DFT results

* ordered Zr0.5Ti2.5Fe2Cu [I4/mmm, tetragonal]: TM calculated Eg 0.00 eV
* Zr4AgC2Bi [P-6m2, hexagonal]: MACE-MPA-0 (machine-learned potential) (remark: without LO-TO splitting) maximum zone-center phonon frequency (no LO-TO splitting) 446 1/cm
* AuSnBi [Cm, monoclinic], on the lattice of InSnBi: r²SCAN (remark: doubtful: a control may not isolate what it is meant to, or may not be quite as described) electronic DOS in a window of about ±0.2 eV centered on the Fermi energy 0.455 states/eV per atom, Fermi velocity averaged over the Fermi surface 8.921 10⁵ m/s
* MoS2 [P-6m2]: B3PW91 calculated lowest direct band-gap energy E_dir 2.569 eV, median of the optical transition energies 5.224 eV